{"compound": "Si", "space_group": "Fd-3m", "system": "Sn on Si's site at the perfect screw dislocation, Burgers vector 1/2⟨110⟩, line along ⟨110⟩, core structure: glide set, reconstructed with a double period, one defect per 15.4 Å of line", "method": "dielectric-dependent r²SCAN hybrid on r²SCAN geometries", "remark": "the same calculation in r2SCAN missed its lab check", "segregation energy to the dislocation for charge state 0, sign chosen so that positive means attraction [eV]": 0.31}
{"compound": "CSi", "space_group": "P63mc, no. 186", "system": "Ti on Si's site at the C core of the Frank partial of vacancy type, polytype 4H, Burgers vector b = 1/4[0001], line sense ⟨11-20⟩, fault lying in (0001), best core structure located, defects 12.3 Å apart along the core", "method": "HSE06 on r²SCAN geometries", "remark": "the same calculation in r2SCAN missed its lab check in Si", "Eb to the dislocation (Eb > 0 attractive), EF − E_VBM = 0.74 eV [eV]": 1.85, "Eb to the dislocation (Eb > 0 attractive), EF − E_VBM = 2.27 eV [eV]": 1.75}